{"compound": "InPt6Ta", "space_group": "#123", "method": "r²SCAN", "volume [A^3/atom]": 15.9}
{"compound": "TlCdN3O6", "space_group": "#146", "method": "r²SCAN", "elastic stiffness constant C11 [GPa]": 55.3, "elastic stiffness constant C12 [GPa]": 27.8, "elastic stiffness constant C13 [GPa]": 29.0, "elastic stiffness constant C33 [GPa]": 49.1, "elastic stiffness constant C44 [GPa]": 19.3, "elastic stiffness constant C14 [GPa]": 5.5}